We ran DFT-r2SCAN on Cu2CoI4 [#42] and found that its largest atomic spin magnetic moment is 2.395 μ_B.